Calculated properties

PBEsol predicts that Au2MgCaSi [I-4m2, no. 119] has a bulk modulus of 81 GPa.